DFT results

Formula	Symmetry	Case	Method	Remark	Kink energy [meV]	Average thermal kink spacing estimated at 25 °C for non-interacting kinks [nm]	Average thermal kink spacing estimated at 200 °C for non-interacting kinks [nm]	Average thermal kink spacing estimated at 400 °C for non-interacting kinks [nm]
Al	Fm-3m	step-edge kink (close-packed B step with triangular microfacets) on the (111) facet, modeled as a stepped and kinked (17 19 9) surface, not reconstructed, inter-kink distance = 12.8 Å, terrace width = 8.2 Å	RPBE on rescaled PBEsol geometries	the same calculation in r2SCAN+rVV10 missed its lab check; not converged with the slab's thickness or the k-mesh	43	1.0	0.69	0.58